First-principles data

1. bare Cu(100), N atom (in C6H16NSi; bonded to 2 C and Si) of reacted SiH3(NiPr2) (split into C6H16NSi (on Cu) and H (on Cu)), coverage 0.99 per nm²: PBEsol ΔSCF on r2SCAN+rVV10 geometries (remark: its lab check passed, but had no case like this; other products may be lower) N 1s BE (vs. E<sub>F</sub>, one-point calibration to experiment) 398.06 eV
2. bare β-Si3N4(10-10), surface N atom (bonded to 3 Si; 2.0 Å below the adsorbate-free surface's top heavy atom; N-Si 1.72 to 1.75 Å) beside reacted SiH4 (split into SiH3 (on N) and H (on Si)), coverage 0.76 per nm²: r2SCAN ΔSCF on r2SCAN+rVV10 geometries (remark: its lab check passed, but had no case like this; other products may be lower) N 1s core ionization energy (relative to the vacuum level of the surface with no adsorbate, calibrated using one experimental peak) 402.77 eV, N 1s core-level shift with respect to the substrate line -0.74 eV, N 1s initial-state shift vs. the substrate line -0.70 eV, ΔBE_final(N 1s) vs. substrate peak -0.04 eV
3. aminated (001) surface of monoclinic HfO<sub>2</sub> with 3.8 bridging NH<sub>2</sub> and 3.8 bridging OH groups per nm², N atom (bonded to 2 H and N, and to Hf of the surface; donating an H bond to O) of intact adsorbed N2H4, coverage = 0.95/nm2: PBEsol ΔSCF on r2SCAN+rVV10 geometries (remark: its lab check passed, but had no case like this; the surface is metastable, as it has a lower form) N 1s core ionization energy (relative to the vacuum level of the surface with no adsorbate, calibrated using one experimental peak) 405.33 eV
4. bare (110)-oriented molybdenum surface, N atom (in C4H12N2Ti; bonded to 2 C and Ti, and to Mo of the surface) of the adsorbed product of the step Ti(NMe2)3* → Ti(NMe2)2* + NMe2* (earlier: Ti(NMe2)4 dissociates at its bond to NMe2), coverage = 0.89/nm2: r2SCAN ΔSCF on r2SCAN+rVV10 geometries (remark: its lab check passed, but had no case like this; the product may have lower forms) N 1s BE (vs. E<sub>F</sub>, one-point calibration to experiment) 398.53 eV
5. OH/H-terminated Ge(100)-(2×1) (one of each per dimer, all OH on the same side of the dimer row), N atom (in C6H18N3Zr; bonded to 2 C and Zr; one of 3 alike) of the adsorbed product of the step O-H* + Zr(NMe2)4 → O-Zr(NMe2)3* + HNMe2, coverage = 0.78/nm2: HSE06 ΔSCF on r2SCAN+rVV10 geometries (remark: its lab check passed, but had no case like this; the product may have lower forms) N 1s core ionization energy (relative to the vacuum level of the surface with no adsorbate, calibrated using one experimental peak) 402.61 eV
6. α-cristobalite SiO2(101) with 4.9 single silanols per nm², N atom (in C7H14HfN3; bonded to 2 H, N and Hf) of the adsorbed product of the step O-Hf(C5H5)(NMe2)2* + N2H4 → O-Hf(C5H5)(NMe2)(NHNH2)* + HNMe2 (earlier: HfCp(NMe2)3 binds at O-H and loses NMe2 as HNMe2), coverage 0.61 per nm²: HSE06 ΔSCF on r2SCAN+rVV10 geometries (remark: its lab check passed, but had no case like this; the product may have lower forms) N 1s core ionization energy (relative to the vacuum level of the surface with no adsorbate, calibrated using one experimental peak) 406.80 eV
7. bilayer of a-Al<sub>2</sub>O<sub>3</sub> on top of a-InGaZn<sub>4</sub>O<sub>7</sub>, added N atom (bonded to 2 Al at 1.84 to 2.32 Å and 3 Zn at 1.90 to 2.15 Å; 0.1 Å into the amorphous InGaZn4O7 from the interface) at an O vacancy with 2 N in place of 2 O beside it (charge 0; 0.7 Å into the amorphous Al2O3 from the interface) in a stack: r2SCAN ΔSCF on HSE06 geometries (remark: atoms' shifts narrowly missed their lab check; one small model of the interface; includes a wider rearrangement of the stack; atoms move off their sites) N 1s core-level binding energy referenced to the a-InGaZn<sub>4</sub>O<sub>7</sub> VBM (calibrated against one experimental line) 395.01 eV
8. bare (001) surface of C54-TiSi<sub>2</sub>, N atom (bonded to 2 C and W, and to Ti of the surface) of intact adsorbed W(NtBu)2(NMe2)2, coverage = 0.64/nm2: PBEsol ΔSCF on r2SCAN+rVV10 geometries (remark: its lab check passed, but had no case like this; the thin slab distorts; the surface is metastable, as it has a lower form; partly dissociated, with a bond stretched by over 18%; a bond of the surface opens) N 1s BE (vs. E<sub>F</sub>, one-point calibration to experiment) 398.16 eV
9. bare Ir(111), N atom (bonded to 2 C and Al, and to Ir of the surface; one of 2 alike) of intact adsorbed Al(NMe2)3, coverage 0.98 per nm²: r2SCAN ΔSCF on r2SCAN+rVV10 geometries (remark: its lab check passed, but had no case like this) N 1s BE (vs. E<sub>F</sub>, one-point calibration to experiment) 398.27 eV
10. bare α-Al<sub>2</sub>O<sub>3</sub> (0001) substrate, N atom (bonded to 2 C and Al, and to Al of the surface; one of 3 alike) of intact adsorbed Al(NMe2)3, coverage = 0.73/nm2: PBEsol ΔSCF on r2SCAN+rVV10 geometries (remark: its lab check passed, but had no case like this; partly dissociated, with a bond stretched by over 18%) N 1s core ionization energy (relative to the vacuum level of the surface with no adsorbate, calibrated using one experimental peak) 403.98 eV
11. AlN (10-10) face with all top aluminum sites singly occupied by NH<sub>2</sub> and all top nitrogen sites singly occupied by hydrogen, surface N atom (bonded to H and Al, and to W of the adsorbate; 0.2 Å above the adsorbate-free surface's top heavy atom) beside intact adsorbed WF6, coverage = 1.08/nm2: PBEsol ΔSCF on r2SCAN+rVV10 geometries (remark: its lab check passed, but had no case like this; at best metastable, as a reacted form is lower; a bond of the surface opens) N 1s core ionization energy (relative to the vacuum level of the surface with no adsorbate, calibrated using one experimental peak) 401.39 eV, N 1s core-level shift with respect to the substrate line 0.45 eV
12. clean (110) surface of GaAs, N atom (in NH2; bonded to 2 H, and to Ga of the surface) of the adsorbed product of the step NH3 → NH2* + H* (NH3 dissociates at a bond to H), coverage = 0.74/nm2: PBEsol ΔSCF on r2SCAN+rVV10 geometries (remark: its lab check passed, but had no case like this; the product may have lower forms) N 1s core ionization energy (relative to the vacuum level of the surface with no adsorbate, calibrated using one experimental peak) 401.94 eV
13. clean NiSi(010) surface (indexed in Pnma with b as the shortest axis), N atom (in C2H6N; bonded to 2 C, and to Si and Ni of the surface) of reacted Ta(NMe2)5 (split into C8H24N4Ta (on Ni and Si) and C2H6N (on Ni and Si)), coverage = 0.44/nm2: r2SCAN ΔSCF on r2SCAN+rVV10 geometries (remark: its lab check passed, but had no case like this; the thin slab distorts; the surface is metastable, as it has a lower form; other products may be lower) N 1s BE (vs. E<sub>F</sub>, one-point calibration to experiment) 398.91 eV
14. clean (100) surface of TiN, N atom (bonded to 2 H and C, and to Ti of the surface) of intact adsorbed MeNH2, coverage = 0.86/nm2: r2SCAN ΔSCF on r2SCAN+rVV10 geometries (remark: its lab check passed, but had no case like this) N 1s BE (vs. E<sub>F</sub>, one-point calibration to experiment) 400.92 eV, N 1s core-level shift with respect to the substrate line 3.70 eV, N 1s initial-state shift vs. the substrate line 1.88 eV, ΔBE_final(N 1s) vs. substrate peak 1.82 eV
15. hydroxylated (0001) surface of wurtzite ZnO with 5.6 bridging OH groups per nm², N atom (in C4H12GaN2; bonded to 2 C and Ga) of the adsorbed product of the step O-H* + Ga(NMe2)3 → O-Ga(NMe2)2* + HNMe2, coverage = 0.92/nm2: HSE06 ΔSCF on r2SCAN+rVV10 geometries (remark: its lab check passed, but had no case like this; the slab has an unscreened polarization field; the slab's own field lowers the top's lines by roughly 0.2 eV against the substrate's; the product may have lower forms) N 1s core ionization energy (relative to the vacuum level of the surface with no adsorbate, calibrated using one experimental peak) 400.73 eV